- Al₆Pd₅ (C2/m), Si-on-Al substitution (12-fold site), 1 of 30 replaced: r2SCAN ΔE_sub 1.02 eV
- CuPd₉Zr₂ (P4/mmm), neutral vacant Zr site, 24-atom simulation cell: LDA density of states within about 0.4 eV of the Fermi energy 0.898 states/eV per atom